r²SCAN run on Zr6C5 in C2/m finished: plasma energy in r2SCAN = 3.55 eV, resistivity at 300 K of a square wire 8 nm wide in r2SCAN = 34.0 μΩ cm, phonon-limited resistivity at 77 K by Ziman's formula in r2SCAN = 1.22 μΩ cm, Drude lifetime of the electrons at 300 K in r2SCAN = 18.9 fs, rise of the phonon-limited resistivity with temperature at 300 K in r2SCAN = 0.493 % per K, ratio of the highest to the lowest resistivity by direction in r2SCAN = 1.42
r²SCAN run on CdZn4Te5 in P3m1, No. 156 finished: lattice thermal conductivity in its best direction at 300 K by the Boltzmann equation in r2SCAN = 7.28 W/(m K), rise in the lattice thermal conductivity in r2SCAN at 300 K with one isotope of each element = 3.29 %